Calculated properties

crystal; space group; case; method; remark; result
(101) face of low cristobalite (SiO2) bearing 4.9 Cl atoms per nm²; -; etch step (*O)3SiCl + HF(g) → (*O)3SiF + HCl(g) (HF replacing Cl), A_cell = 1.63 nm²; transition-state theory on HSE06-D3(BJ)//r2SCAN+rVV10 with a CCSD(T) cluster correction; r2SCAN+rVV10 missed its lab check on barriers; "log₁₀ of the barrier-crossing rate (s⁻¹ per free site) from the gas phase at 25 °C and 1 Torr -20.3; log₁₀ of the barrier-crossing rate (s⁻¹ per free site) from the gas phase at 250 °C and 1 Torr -10.5; log₁₀ of the barrier-crossing rate (s⁻¹ per free site) from the gas phase at 600 °C and 1 Torr -5.2; log10(k/s⁻¹) for barrier crossing from the adsorbed state at 25 °C -13.4"
monoclinic hafnia; -; indium–vacancy complex (In_Hf–V_O), O site surrounded by 3 Hf atoms averaging 2.08 Å away, m_tot(q = -1) = 0 μB, m_tot(q = -2) = 1 μB; HSE; -; "generalised configuration coordinate offset ΔQ between the -1 and -2 charge states 2.35 amu^½ Å; max. atomic displacement, -1/-2 0.14 Å"
gaseous MgEtCl; -; -; PBE0-D3(BJ); -; "electric dipole moment 2.36 D; ε_HOMO -6.99 eV; calculated HOMO/LUMO gap, ΔE_H-L 5.85 eV; zero-point correction 170.8 kJ mol⁻¹; molar entropy under standard conditions of pressure, 298 K 330 J/(mol K); harmonic frequency of the strongest IR band 603 cm⁻¹"
gas-phase dissociation AsH2(NMe2)⁻ → AsH(NMe2)⁻ + H; -; -; ωB97M-V//ωB97X-D3(BJ); "not checked against measurements; the ion is at best metastable"; energy of dissociation at 0 K 1.16 eV
gaseous Si(NMe2)3(OSiMe3); -; -; PBE0-D3(BJ); -; "electric dipole moment 0.54 D; ε_HOMO -5.89 eV; calculated HOMO/LUMO gap, ΔE_H-L 5.59 eV; zero-point correction 959.5 kJ mol⁻¹; molar entropy under standard conditions of pressure, 298 K 664 J/(mol K); harmonic frequency of the strongest IR band 1071 cm⁻¹"
the gas-phase reaction SiH3Me + NH3 → SiH3(NH2) + CH4; -; -; transition-state theory on ωB97M-V//PBE0-D3(BJ); "not checked against measurements; the barrier from the reactants' complex may be much higher"; "log10 of the pseudo-first-order rate constant in s⁻¹ at 100 Pa of co-reactant and 200 °C -19.8; log10 of the pseudo-first-order rate constant in s⁻¹ at 100 Pa of co-reactant and 300 °C -15.8; log10 of the pseudo-first-order rate constant in s⁻¹ at 100 Pa of co-reactant and 400 °C -13.0"
4H-silicon carbide; -; aluminum–vacancy complex (Al_Si–V_C), 4H polytype, charge -2, spin 1/2, on the hexagonal site of Si and the quasi-cubic site of C, about Cs symmetry, nucleus: C with 4 Si at 1.87 to 1.94 Å, 1.94 Å from the atom with the most spin, mean of 2 alike; PBEsol on HSE06 geometries; -; "isotropic ¹³C hyperfine coupling constant 27.2 MHz; b(¹³C) (where A∥ = a + 2b) 7.34 MHz; local spin population from Voronoi analysis 0.073 electrons"
InGaZnO4 (amorphous, low density, 5.24 g/cm³); -; "O atom (bonded to 1 In, 1 Ga and 1 Zn; 3.68 Å from the defect) at interstitial H (charge +1; as a hydroxyl; nearest metals Ga at 2.3 Å, Zn at 2.6 Å, In at 2.6 Å, Zn at 3.1 Å and Zn at 3.4 Å)"; LAK on r2SCAN geometries; "such values missed their lab check; a learned potential made the glass"; ¹⁷O NMR quadrupolar coupling parameter C_Q 4.35 MHz
amorphous InGaZnO_x (In/Ga/Zn molar ratio 5/1/6); -; O atom (neighbours Zn at 1.87 Å (which has 4 O), Zn at 1.87 Å (4 O), Zn at 1.93 Å (4 O)), defect-free, melt-quenched sample 3, broadened by 1 eV, energy scale aligned to the experimental peak of ZnO; r2SCAN with half a core hole; "not checked against measurements; a learned potential made the glass"; "O K-edge absorption cross section at the 1st of 3 peaks 1.03 Mb; O K-edge XAS peak cross-section (peak 2 of 3) 0.61 Mb; absolute height of the 3rd of 3 oxygen K-edge absorption peaks 0.53 Mb"
gallium(III) nitride; P6_3mc; wurtzite phase, at a fixed hydrostatic pressure of −2 GPa; GGA-PBEsol; -; "lattice parameter a 3.197 Å; c-axis length 5.209 Å"
monolayer MoS2 with 8.6 × 10¹⁴ cm⁻² of its sulfur atoms replaced by fluorine; -; reaction S(surface) + HF(g) + 1/2 H2(g) → F(surface) + H2S(g), 1.40 nm² slab cell; RPBE//r2SCAN+rVV10; "not checked against measurements; a rebuilt layer, which a real surface needn't reach"; "mean energy of reaction for building up this coverage from zero 1.35 eV; ΔE_r averaged over the coverage interval starting at 5.7 nm⁻² and ending at this coverage 1.03 eV"
indium-doped tetragonal HfO2 (space group P42/nmc) with In on 6.25% of its cation sites and compensating vacancies on 1.56% of its O sites; -; coherent with the (001) plane of the polar phase at -2% biaxial strain, in its own most stable orientation, one SQS supercell (Hf30In2O63); r2SCAN+rVV10; the tetragonal cell is distorted, and is tetragonal only on average; "In effective coordination number 6.2; average bond length of In 2.172 Å; Hf effective coordination number 6.8; average bond length of Hf 2.127 Å; O effective coordination number 3.5; average bond length of O 2.129 Å"
an isolated pair of neutral K and As atoms; -; lowest electronic state found, relative to the separate atoms; scalar-relativistic Hartree-Fock; not checked against measurements; "two-body interaction energy at 0.2 Å separation 11538.3 eV; two-body interaction energy at 0.25 Å separation 7045.7 eV; two-body interaction energy at 0.3 Å separation 4566.9 eV; two-body interaction energy at 0.35 Å separation 3130.5 eV; two-body interaction energy at 0.4 Å separation 2250.4 eV; two-body interaction energy at 0.45 Å separation 1652.4 eV"
gaseous Rh(allyl)2; -; name: bis(allyl)rhodium; ωB97M-V//ωB97X-D3(BJ); -; change in anion energy upon geometry optimization from the neutral structure -0.22 eV
gaseous GeH3(OiPr); -; name: isopropoxygermane; binary-encounter-Bethe (BEB) theory on Hartree-Fock orbitals with an ωB97M-V threshold; not checked against measurements; "electron-impact TICS at 70 eV 13.6 Å²; electron-impact TICS at 100 eV 13.3 Å²; electron-impact TICS at 200 eV 10.5 Å²; electron-impact TICS at 500 eV 6.18 Å²; electron-impact TICS at 1000 eV 3.74 Å²"
H–Si(100)(2×1) with one Si–H bond per dimer atom; -; "C atom (in C2H5O; bonded to 2 H, O and C) of reacted MeCHO (turned into C2H5O (with H from the slab, on Si)), at a coverage of 0.85/nm²"; PBEsol ΔSCF on r2SCAN+rVV10 geometries; "not checked against measurements; other products may be lower"; core-level C 1s binding-energy shift (relative to C bonded to H, O and C in gaseous MeCHO) -3.19 eV
inward migration of hydrogen at the stepped (321) surface of molybdenum; -; 10.8 H/nm² (6/cell), weakest-bound adatom, surface → subsurface (≤ 2.15 Å deep), most stable site of each, rest on the surface; rev-vdW-DF2; "not checked against measurements; a lower route may have been missed"; "E_a (overall, without ZPE) 1.34 eV; ΔZPE‡ 0.04 eV; preexponential factor A at 300 °C 9e+12 s⁻¹"
extra La atom in amorphous hydrogenated SiC (SiC:H) containing 42% H; -; charge state q = +2, electron chemical potential at midgap, average over the cells' most stable sites; r2SCAN+rVV10 on r2SCAN geometries; "not checked against measurements; the glass is a bond-switching model; charge or spin leaves the guest in some cells"; "solution energy relative to bulk La 1.61 eV; E_sol (ref. free La atom) -2.60 eV"
hydroxylated m-ZrO2(-111) surface (4.5 bridging OH/nm²); -; "reaction O-H* + HfCl4 → O-HfCl3* + HCl at a full inhibitor layer of butanethiol (bound by BuSH + OH* → C4H9S* + H2O; 3.0 per nm²), in-plane cell area 1.33 nm²"; ωB97M-V//r2SCAN+rVV10; not checked against measurements; overall energy change of reaction from isolated reactants to isolated products -1.24 eV
a-WO3 with 4.1 OH/nm² (W native oxide model); -; "reaction O-[C3H9Si]* + Hf(NMe2)4 → O-Hf(NMe2)3* + [C3H9Si]NMe2 (Hf(NMe2)4 = tetrakis(dimethylamido)hafnium) at a full inhibitor layer of (dimethylamino)trimethylsilane (bound by SiMe3(NMe2) + H* → SiC3H9* + C2H7N; 2.7 per nm²), in-plane cell area 1.46 nm², pressure of the gas 10 Pa"; transition-state theory on optB88-vdW//r2SCAN+rVV10; "not checked against measurements; a lower path may exist; a surface atom is drawn up, over an unknown barrier; an unconfirmed saddle; one patch of a glass that a learned potential made; with estimated vibrations"; "Arrhenius activation energy at 250 °C, relative to the adsorbed state 2.51 eV; log10 of the forward rate constant from the adsorbed state (s⁻¹) at 250 °C -14.7; log10 of the reverse rate constant in s⁻¹ at 250 °C 1.6; log10 of the reaction probability per impingement at T = 250 °C -26.0"
single oxygen vacancy with an added NH unit near the amorphous HfO2/amorphous In2O3 heterointerface; -; d_int = 1.3 Å (in a-In2O3, from interface #1); r²SCAN; "one site in one model; a nearby site is lower; a lower state of another sort isn't counted; a lower structure may be missing; not checked against measurements"; E_b(NH) (free-radical reference, E_F = E_CBM of a-In2O3, positive if bound) 1.72 eV
amorphous In2O3; -; "In atom (bonded to 5 O; 2.90 Å from the defect) at an O vacancy holding one H (charge +1; as H on metal; the missing O was bonded to 3 In; nearest metals In at 1.9 Å, In at 2.0 Å, In at 2.9 Å, In at 3.6 Å and In at 3.7 Å)"; r²SCAN; "not checked against measurements; a learned potential made the glass; without the cell's charged background, about 0.2 eV higher per unit of positive charge; with the core hole its sign may differ"; "initial-state In 1s core-level binding energy shift relative to the In average in the defect-free film 0.33 eV; change in the atom's initial-state In 1s binding energy on introducing the defect 0.51 eV"
SiMe3(OEt) adsorbed on bare Cu2O(111); -; coverage 0.81 per nm², intact; ωB97M-V//r2SCAN+rVV10; not checked against measurements; adsorbate binding energy E_b (more negative = stronger binding) -1.41 eV
Heusler ScNi2In; -; -; r²SCAN; -; lattice parameter a 6.222 Å